Computed values

Formula	Space group	Case	Method	Result
Cs2RbScF6	-	(110) film, about 13 Å thick (on the ordered crystal's own axes)	GGA-PBEsol	electron affinity 1.42 eV
CoTeBr	No. 12	sheet, 2 layers	HSE	computed smallest direct gap 1.884 eV
BaW<sub>4</sub>O<sub>12</sub>	No. 229	-	GGA-PBEsol	density of states within about 0.4 eV of the Fermi level 0.161 states/eV per atom
SrYAu2Zn2	C2/m	-	SevenNet-l3i5 (machine-learned potential)	volume 23.5 Å³/atom
Y<sub>3</sub>PdAg<sub>2</sub>	No. 164	-	r²SCAN	lattice constant a 5.061 Å; lattice constant c 6.214 Å; density 7.092 g/cm³; mean distance to the nearest neighbour 3.077 Å; shortest distance between two atoms 3.076 Å
Hf<sub>3</sub>Zr<sub>4</sub>CN<sub>6</sub>	No. 1	V<sub>Zr</sub><sup>0</sup> defect (site 2 of 4), 28-atom cell, from the pure elements	GGA-PBEsol	formation energy 4.46 eV
Al<sub>2</sub>BAs<sub>3</sub>	No. 119	Si<sub>B</sub> defect, 1 in 5	DD-RSH-CAM	computed widest gap near the Fermi level 1.109 eV; computed gap between filled and empty levels 0.000 eV
Ta<sub>2</sub>Nb<sub>3</sub>VC<sub>3</sub>	No. 156	Cr<sub>V</sub> defect, 1 in 4	GAM	density of states within about 0.4 eV of the Fermi level 0.445 states/eV per atom
Zr10FeSb5	C2	neutral Sb vacancy (next to 2 Fe and 8 Zr), 32-atom cell	GGA-PBEsol	density of states within about 0.4 eV of the Fermi level 0.940 states/eV per atom; largest spin moment on one atom 0.000 μB
InSbTe<sub>3</sub>	No. 8	-	LDA	volume 30.7 Å³/atom
Co<sub>8</sub>Al	No. 139	-	r2SCAN+rVV10	magnetic moment 1.54 μB/atom
Nb<sub>5</sub>Si<sub>3</sub>	No. 69	-	HSE	density of states within about 0.4 eV of the Fermi level 0.313 states/eV per atom